We ran DFT (LDA) on a substitutional carbon impurity at the oxygen site (4-fold site) in tetragonal Zr3GeO8 (I-42m) (sublattice concentration 1/16) (remark: doubtful) and found that its calculated max. energy gap near EF is 1.668 eV.
We ran DFT-HSE06 on a neutral vacancy on the mercury sublattice in monoclinic mercury(II) molybdate (HgMoO4) (C2/c) (24-atom supercell) (remark: doubtful: the moment doesn't fit the electron count, so bands are partly filled on this k-mesh) and found that its calculated max. energy gap near EF is 2.194 eV, its calculated highest occupied to lowest unoccupied eigenvalue gap is 0.000 eV, its total spin magnetic moment of the cell is 1.25 Bohr magnetons and its highest spin magnetic moment among all atomic sites is 0.481 Bohr magnetons.